- 6-layer MoS2 in the AbA/BcB/AbA/BcB/CaC/AbA stacking order, sites lettered from the bottom, anions in capitals: HSE06 on r2SCAN+rVV10 geometries (remark: not checked against measurements) share of the conduction band minimum on layer 5 from the bottom 0.00 %, share of the conduction band minimum on layer 6 from the bottom 0.00 %